Calculations on the reaction NH3 → NH2* + H* on Ru(0001) (clean surface) (1.01 nm² cell) with r²SCAN+rVV10 yield a QTAIM charge of the reacting Ru atom at the transition state of 0.10 e, a QTAIM charge of the reacting N atom at the transition state of -1.05 e and a QTAIM charge of the reacting H atom at the transition state of 0.12 e.